Simulation summary

We ran r²SCAN on monoclinic NaIn₃ [C2/m] and found that its net magnetic moment is 0.00 μB per atom.

When Cr2Si [P42/mmc] is calculated with r²SCAN+rVV10, the net magnetic moment is 0.00 μB per atom.

When Cu2HgRuSe4 [P21/m] is calculated with r²SCAN+rVV10 (remark: the magnetic order is undecided), the net magnetic moment is 0.00 μB per atom.

When rhombohedral InRuO₃ [R32] is calculated with r²SCAN, the net magnetic moment is 0.00 μB per atom.

When tetragonal TaV₄B₄ [I4/mmm] is calculated with r²SCAN, the net magnetic moment is 0.00 μB per atom.

We ran r²SCAN on tetragonal InZrN [P4/nmm] and found that its net magnetic moment is 0.00 μB per atom.

We ran GGA-PBEsol on monoclinic TiIr₃O₈ [P2] and found that its net magnetic moment is 0.00 μB per atom.

We ran r²SCAN on tetragonal V₃W₅Cu₂ [P4mm] and found that its net magnetic moment is 0.00 μB per atom.

When cubic KBa₄B₃N₆ [Im3̄m] is calculated with r²SCAN, the net magnetic moment is 0.00 μB per atom.

When Sr7Ta4V2O21 [R32] is calculated with r²SCAN (remark: the magnetic order is undecided), the net magnetic moment is 0.06 μB per atom.

When monoclinic ZnGa₂O₂ [P2₁/m] is calculated with r²SCAN, the net magnetic moment is 0.00 μB per atom.

When hexagonal HfZn₃ [P6₃/mmc] is calculated with r²SCAN, the net magnetic moment is 0.00 μB per atom.

When monoclinic InMo₃N₅ [C2/m] is calculated with r²SCAN, the net magnetic moment is 0.00 μB per atom.

When orthorhombic FeGa₂Ge [Cmc2₁] is calculated with r²SCAN (remark: the magnetic order is undecided), the net magnetic moment is 0.00 μB per atom.

When monoclinic Mn₃CoP₃ [C2/m] is calculated with r²SCAN+rVV10, the net magnetic moment is 0.05 μB per atom.

When monoclinic AgCo₂O₄ [C2/m] is calculated with r²SCAN+U, the net magnetic moment is 0.14 μB per atom.

When RbCO2N4 [C2/c] is calculated with r²SCAN+rVV10, the net magnetic moment is 0.00 μB per atom.

We ran r²SCAN+rVV10 on orthorhombic MoNi₃As₃ [Amm2] and found that its net magnetic moment is 0.00 μB per atom.

When Li5BiO [Pnma] is calculated with r²SCAN+rVV10, the net magnetic moment is 0.00 μB per atom.

We ran r²SCAN on monoclinic TaSiO₄ [P2₁] and found that its net magnetic moment is 0.00 μB per atom.

When tetragonal YThAu₂AlSn [P4̄m2] is calculated with r²SCAN, the net magnetic moment is 0.00 μB per atom.

We ran r²SCAN+rVV10 on rhombohedral MnSn(OH)₆ [R3̄] and found that its net magnetic moment is 0.00 μB per atom.

We ran r²SCAN on tetragonal Ca₂La₃Fe₂Nb₂P₂N₇ [I4/mmm] and found that its net magnetic moment is 0.00 μB per atom.

When orthorhombic V₂OCl₄ [Pnna] is calculated with r²SCAN+U+rVV10, the net magnetic moment is 0.00 μB per atom.